Calculated properties

At the transition-state theory on RPBE with r²SCAN+rVV10's prefactor level, an isolated C adatom on Ta(100) (remark: the same calculation in r2SCAN+rVV10 missed its lab check on barriers) shows an adatom hop rate per path along the easy diffusion direction at 25 °C of 3.1e-18 s⁻¹, an adatom hop rate per path along the easy diffusion direction at 100 °C of 4.2e-12 s⁻¹, an adatom hop rate per path along the easy diffusion direction at 250 °C of 4.2e-05 s⁻¹ and an adatom hop rate per path along the easy diffusion direction at 400 °C of 0.32 s⁻¹.